Q: What does r2SCAN on r2SCAN+rVV10 geometries give for a Pca2_1 Hf0.5Zr0.5O2 (010) slab in vacuum (6 cation layers) (polar direction c, Hf/Zr/Hf/Zr plane sequence, each surface loses 2 O and gains as many NH per 27 Å² cell) (remark: not checked against measurements)?
A: The surface formation energy (mean of both faces, relative to the crystal and free NH3 and H2O at 0 K) is 3.1 J/m^2, the energy with respect to the bulk monoclinic (P21/c) phase and isolated NH3 and H2O molecules at 0 K is 909.8 meV per cation, the energy of the uncleaved crystal above the bulk monoclinic phase (space group P21/c) is 54.6 meV per cation and the ΔE per O → NH substitution vs. the bare slab (NH3 in, H2O out, negative if favorable) is 0.940 eV.

Task: estimate the one-shot HSE06 on r2SCAN+rVV10 orbitals and geometries result for a Pca2_1 HfO2 (010) slab in vacuum (6 cation layers) (polar axis: c, surface substitution: one O by 2 F, substitutions per face: 2, cell area: 26 Å²) (remark: not checked against measurements).
Answer: surface formation energy (mean of both faces, relative to the crystal and free HF and H2O at 0 K) -1.0 J/m^2, energy with respect to the bulk monoclinic (P21/c) phase and isolated HF and H2O molecules at 0 K -209.9 meV per cation, energy of the uncleaved crystal above the bulk monoclinic phase (space group P21/c) 71.9 meV per cation, surface reaction energy for HF on the bare film, per O swapped for 2 F with H2O eliminated (negative if downhill) -2.434 eV and ionization energy shift with respect to the bare film (referenced to the bulk band edge, average of both faces) -0.17 eV

Q: What does one-shot HSE06 on r2SCAN+rVV10 orbitals and geometries give for a freestanding (-101)-oriented monoclinic ZrO2 (P21/c) thin film with a thickness of 10 cation layers (no adsorbates) (remark: not checked against measurements)?
A: The surface formation energy (mean of both faces) is 1.4 J/m^2 and the energy difference E − Em (m: bulk monoclinic P21/c phase) is 301.6 meV per cation.

Task: estimate the optB88-vdW//rev-vdW-DF2 result for orthorhombic TiSi2(011) surface [Fddd] (outer planes as cut: Ti2/Si2/Si2/Ti2 at depths of 0.0/1.0/2.0/3.0 Å, axes: 4.8 × 8.3 × 8.5 Å) (remark: not checked against measurements; in this method the crystal is unstable against its neighbouring phases).
Answer: surface formation energy (at mid-range chemical potentials) 2.7 J/m^2

Task: estimate the r2SCAN+rVV10//rev-vdW-DF2 result for cubic CoSi(301) surface [P2_13] (outer planes as cut: Co/Co/Co/Co at depths of 0.0/0.2/0.3/0.5 Å) (remark: not checked against measurements).
Answer: surface formation energy (at mid-range chemical potentials) 3.0 J/m^2

Task: estimate the LDA on r2SCAN+rVV10 geometries result for the 5-cation-layer free-standing (10-10) slab of hexagonal wurtzite GaN (P63mc) (no adsorbates) (remark: not checked against measurements).
Answer: surface formation energy (mean of both faces) 1.9 J/m^2, relative energy (bulk P63mc wurtzite taken as zero) 395.0 meV per cation and absolute vacuum-level difference between the two surfaces 0.00 eV

Q: What does optB88-vdW//rev-vdW-DF2 give for orthorhombic Ni2Si(101) surface [Pnma] (outer planes as cut: Si/Ni/Ni/Ni at depths of 0.0/0.3/0.6/0.7 Å, axes: 5.0 × 3.7 × 7.0 Å) (remark: not checked against measurements)?
A: The surface formation energy is 1.9 J/m^2.

Q: What does one-shot HSE06 on r2SCAN+rVV10 orbitals and geometries give for a free-standing (001) film of 4 cation layers cut from α-PbO2-type (Pbcn) SnO2 (indexed on a 4.7 × 5.7 × 5.2 Å cell, bare) (remark: not checked against measurements; it may have no barrier to the lower form; only metastable)?
A: The surface formation energy (mean of both faces) is 1.6 J/m^2 and the energy relative to bulk rutile (P42/mnm) is 722.7 meV per cation.